First-principles data

FO<sub>3</sub>Pb<sub>2</sub>Sc in P4/nmm / DFT-LDA (remark: doubtful: it includes the strain energy of another functional's geometry) / formation energy per atom -2.41 eV atom⁻¹
B<sub>2</sub>Co<sub>2</sub>La in I4/mmm / DFT (PBEsol) / formation energy per atom -0.51 eV atom⁻¹
CsInSe<sub>2</sub> in C2/c / DFT (PBEsol) / formation energy per atom -0.89 eV atom⁻¹
Ca<sub>2</sub>Cu<sub>4</sub>Ge<sub>3</sub>Sc in P-4m2 / AM05 (remark: doubtful: it includes the strain energy of another functional's geometry) / formation energy per atom -0.36 eV atom⁻¹
AgAu<sub>2</sub>Pd<sub>4</sub> in C2/m / DFT (PBEsol) / formation energy per atom -0.06 eV atom⁻¹
Al<sub>6</sub>IrNb<sub>4</sub>Rh in P-3m1 / DFT-LDA (remark: doubtful: it includes the strain energy of another functional's geometry) / formation energy per atom -0.61 eV atom⁻¹
BAl3P2As2 in Cmm2 / HSE06 hybrid DFT / formation energy per atom -0.42 eV atom⁻¹
HfO<sub>8</sub>Ti<sub>2</sub>Zr in Pm / SevenNet-l3i5 (machine-learned potential) / formation energy per atom -3.17 eV atom⁻¹
ZrMg2Ga in I4/mmm / DFT (PBEsol) / formation energy per atom -0.11 eV atom⁻¹
Se<sub>3</sub>Sn<sub>4</sub>Ta<sub>4</sub>Te in I4mm / DFT-LDA / formation energy per atom -0.06 eV atom⁻¹
BaIrPtS<sub>6</sub> in P312 / r2SCAN meta-GGA / formation energy per atom -0.61 eV atom⁻¹
Hg<sub>2</sub>Mg<sub>3</sub>SSe<sub>4</sub> in R3m / HSE06 hybrid DFT / formation energy per atom -0.96 eV atom⁻¹